Ba2NbWN5 (space group Cmc21), (100) surface, ending in Ba2NbWN5 over Ba2NbWN5, from the bulk band edges by DFT-r2SCAN => ionisation energy 4.16 eV
Zn4SeS3 (space group P-43m), sulfur vacancy (V_S) by DFT-HSE06 => E(2+/0) - E_VBM 1.62 eV, E_CBM - E(2+/0) 1.44 eV, E(0/1-) - E_VBM 2.61 eV, E_CBM - E(0/1-) 0.45 eV, E(1-/2-) - E_VBM 2.71 eV, E_CBM - E(1-/2-) 0.35 eV
Sr2RhF8 (space group C2/m), (010) surface, ending in 2 F over Sr2RhF4 by DFT-r2SCAN => filled surface-state position with respect to the VB maximum 0.30 eV, azimuthally averaged tensile surface stress 0.4 N/m
HgGaSbTe (space group R3m), (0001) surface, ending in half a plane of Hg over Sb by r2SCAN+rVV10 => E_vac − E_F 4.58 eV
K2NaFeO3 (001) surface (space group Cmme), a half layer of Na termination above K by r2SCAN+U => theoretical E_g(surface) 1.33 eV
CoNi3Si4 (space group P2_1/m), dilute boron dopant on a silicon site (B_Si) by DFT-r2SCAN => enthalpy of solution at saturation 1.02 eV, solute-induced volume change -6.7 Å³ per solute atom
Zn5SeS4 (space group I-4m2), fluorine dopant on a selenium site (F_Se), optimal growth conditions for forming the defect by r2SCAN with HSE06 band edges => defect formation energy with E_F halfway between the VBM and CBM 0.91 eV
TbPtIn (11-21) surface (space group P-62m), 2 Pt termination above 2 Tb by DFT-r2SCAN => E_vac − E_F 3.69 eV